{"formula": "non-crystalline In–Ga–Zn oxide with [In]:[Ga]:[Zn] = 4:2:3", "case": "O atom (bonded to 2 In and 1 Zn; to 1 In, 1 Ga and 1 Zn without the defect; 2.52 Å from the defect) at an O vacancy holding one H (charge -1; as H on metal; the missing O was bonded to 1 In, 1 Ga and 1 Zn; nearest metals Zn at 1.8 Å, In at 1.8 Å, In at 2.8 Å, In at 2.9 Å and Ga at 3.1 Å)", "xc": "LAK on r2SCAN geometries", "remark": "such values missed their lab check; a learned potential made the glass; metals trap two of the electrons, and in HSE06 such forms are almost never as stable as charge +1", "¹⁷O QCC (C_Q) [MHz]": 1.74}